Calculated properties

With transition-state theory on HSE06-D3(BJ)//r2SCAN+rVV10, we obtain for the reaction Ge-H* + Si2Cl6 → Ge-Si(SiCl3)Cl2* + HCl (ligand exchange on a hydrogen-ended surface; SiCl3 = trichlorosilyl) on H-capped Ge(111) surface, one H per top-layer Ge atom (periodic surface cell, 1.25 nm²) (remark: not checked against measurements) a log10 of the rate of crossing the barrier in s⁻¹ (from the gas at 1 Torr, per free site, 100 °C) of -19.9, a log10 of the rate of crossing the barrier in s⁻¹ (from the gas at 1 Torr, per free site, 200 °C) of -15.5, a log10 of the rate of crossing the barrier in s⁻¹ (from the gas at 1 Torr, per free site, 300 °C) of -12.6, a log10 of the rate of crossing the barrier in s⁻¹ (from the gas at 1 Torr, per free site, 400 °C) of -10.6, a log10 of the rate constant of crossing the barrier in s⁻¹ (from the adsorbed state, 100 °C) of -14.3 and a log10 of the rate constant of crossing the barrier in s⁻¹ (from the adsorbed state, 200 °C) of -8.6.

With transition-state theory on rev-vdW-DF2//r2SCAN+rVV10, we obtain for the etch step Br2(g) → Br (on a further Si) + Br (on the site's own Si), with the surface's Si-Si parted, and Si-H formed (the first reaction of Br2 near the Si-H end group's bond of (*Si)(*SiH)2SiH) on Si(110), with one H on each top Si atom (1.25 nm² cell) (remark: r2SCAN+rVV10 missed its lab check on barriers; a lower path may exist; another bond may react more easily) a log10 of the rate of crossing the barrier in s⁻¹ (from the gas at 1 Torr, per free site, 25 °C) of -4.7, a log10 of the rate of crossing the barrier in s⁻¹ (from the gas at 1 Torr, per free site, 250 °C) of -1.4, a log10 of the rate of crossing the barrier in s⁻¹ (from the gas at 1 Torr, per free site, 600 °C) of 0.5, a log10 of the rate constant of crossing the barrier in s⁻¹ (from the adsorbed state, 25 °C) of 0.6, a log10 of the rate constant of crossing the barrier in s⁻¹ (from the adsorbed state, 250 °C) of 6.0 and a log10 of the rate constant of crossing the barrier in s⁻¹ (from the adsorbed state, 600 °C) of 8.8.

With transition-state theory on HSE06-D3(BJ)//r2SCAN+rVV10, we obtain for the reaction O-Sn(iPr)(NMe2)2* + H2O → O-Sn(iPr)(NMe2)(OH)* + HNMe2 (co-reactant's ligand exchange; following O-H* + Sn(iPr)(NMe2)3 → O-Sn(iPr)(NMe2)2* + HNMe2; the grafted Sn is bonded to one O of the surface) on hydroxylated α-cristobalite SiO2(101) (single silanols, 4.9 OH/nm²) (slab area 1.63 nm² per cell) (remark: r2SCAN+rVV10 missed its lab check on barriers; the products lie above the transition state) a log10 of the rate of crossing the barrier in s⁻¹ (from the gas at 1 Torr, per free site, 400 °C) of 4.7, a log10 of the rate constant of crossing the barrier in s⁻¹ (from the adsorbed state, 100 °C) of 10.1, a log10 of the rate constant of crossing the barrier in s⁻¹ (from the adsorbed state, 200 °C) of 10.5, a log10 of the rate constant of crossing the barrier in s⁻¹ (from the adsorbed state, 300 °C) of 10.8 and a log10 of the rate constant of crossing the barrier in s⁻¹ (from the adsorbed state, 400 °C) of 11.0.

With transition-state theory on rev-vdW-DF2//r2SCAN+rVV10, we obtain for the reaction N-SiH(NH2)2* + NH3 → N-Si(NH2)3* + H2 (co-reactant's ligand exchange; following N-H* + SiH2Cl2 → N-SiH2Cl* + HCl and then N-SiH2Cl* + NH3 → N-SiH2(NH2)* + HCl and then N-SiH2(NH2)* + NH3 → N-SiH(NH2)2* + H2; the grafted Si is bonded to one NH of the surface) on β-Si3N4(0001) functionalized with 6.0 NH2 and 6.0 NH per square nanometer (slab area 1.50 nm² per cell) (remark: r2SCAN+rVV10 missed its lab check on barriers; a higher saddle may lie on the way) a log10 of the rate of crossing the barrier in s⁻¹ (from the gas at 1 Torr, per free site, 100 °C) of -14.9, a log10 of the rate of crossing the barrier in s⁻¹ (from the gas at 1 Torr, per free site, 200 °C) of -11.4, a log10 of the rate of crossing the barrier in s⁻¹ (from the gas at 1 Torr, per free site, 300 °C) of -9.1, a log10 of the rate of crossing the barrier in s⁻¹ (from the gas at 1 Torr, per free site, 400 °C) of -7.4, a log10 of the rate constant of crossing the barrier in s⁻¹ (from the adsorbed state, 100 °C) of -9.4 and a log10 of the rate constant of crossing the barrier in s⁻¹ (from the adsorbed state, 200 °C) of -5.1.

With transition-state theory on RPBE//r2SCAN+rVV10, we obtain for the reaction O-H* + Si2Cl6 → O-Si(SiCl3)Cl2* + HCl (first ligand exchange; SiCl3 = trichlorosilyl) on TiN(111), with a full layer of O in the places of the next N, and H on one O in three (0.93 nm² cell) (remark: r2SCAN+rVV10 missed its lab check on barriers) a log10 of the rate of crossing the barrier in s⁻¹ (from the gas at 1 Torr, per free site, 100 °C) of -24.4, a log10 of the rate of crossing the barrier in s⁻¹ (from the gas at 1 Torr, per free site, 200 °C) of -19.4, a log10 of the rate of crossing the barrier in s⁻¹ (from the gas at 1 Torr, per free site, 300 °C) of -16.1 and a log10 of the rate of crossing the barrier in s⁻¹ (from the gas at 1 Torr, per free site, 400 °C) of -13.8.

With transition-state theory on rev-vdW-DF2//r2SCAN+rVV10, we obtain for the etch step *Zn + *SH + HCl(g) → *Zn-Cl + H2S(g) (HCl turning SH into H2S) on zinc-blende ZnS(110), with one H2S for each top Zn, a third of them split into SH and H (1.22 nm² cell) (remark: not checked against measurements; the reference surface relaxed to a lower form) a log10 of the rate of crossing the barrier in s⁻¹ (from the gas at 1 Torr, per free site, 25 °C) of 0.4, a log10 of the rate of crossing the barrier in s⁻¹ (from the gas at 1 Torr, per free site, 250 °C) of 1.1, a log10 of the rate of crossing the barrier in s⁻¹ (from the gas at 1 Torr, per free site, 600 °C) of 1.6, a log10 of the rate constant of crossing the barrier in s⁻¹ (from the adsorbed state, 25 °C) of 4.8, a log10 of the rate constant of crossing the barrier in s⁻¹ (from the adsorbed state, 250 °C) of 7.8 and a log10 of the rate constant of crossing the barrier in s⁻¹ (from the adsorbed state, 600 °C) of 9.3.

With transition-state theory on rev-vdW-DF2//r2SCAN+rVV10, we obtain for the reaction InMe3 → InMe2* + Me* (dissociative adsorption) on clean Al(111) (periodic surface cell, 1.10 nm²) (remark: r2SCAN+rVV10 missed its lab check on barriers) a log10 of the rate of crossing the barrier in s⁻¹ (from the gas at 1 Torr, per free site, 400 °C) of 4.3, a log10 of the rate constant of crossing the barrier in s⁻¹ (from the adsorbed state, 100 °C) of 11.5, a log10 of the rate constant of crossing the barrier in s⁻¹ (from the adsorbed state, 200 °C) of 11.7, a log10 of the rate constant of crossing the barrier in s⁻¹ (from the adsorbed state, 300 °C) of 11.8 and a log10 of the rate constant of crossing the barrier in s⁻¹ (from the adsorbed state, 400 °C) of 11.9.

With transition-state theory on rev-vdW-DF2//r2SCAN+rVV10, we obtain for the ligand transfer F* + CCl4 → Cl* + CFCl3, which hands Cl to a top Al atom (originally bonded to 2 O and 2 F) on fluorinated α-Al2O3(0001), θ(F) = 10.2 nm⁻² (1.37 nm^2 surface supercell) (remark: r2SCAN+rVV10 missed its lab check on barriers; the starting site has a lower form) a log10 of the rate of crossing the barrier in s⁻¹ (from the gas at 1 Torr, per free site, 150 °C) of -0.9, a log10 of the rate of crossing the barrier in s⁻¹ (from the gas at 1 Torr, per free site, 250 °C) of -0.4, a log10 of the rate of crossing the barrier in s⁻¹ (from the gas at 1 Torr, per free site, 350 °C) of -0.1, a log10 of the rate constant of crossing the barrier in s⁻¹ (from the adsorbed state, 150 °C) of 7.3, a log10 of the rate constant of crossing the barrier in s⁻¹ (from the adsorbed state, 250 °C) of 8.2 and a log10 of the rate constant of crossing the barrier in s⁻¹ (from the adsorbed state, 350 °C) of 8.8.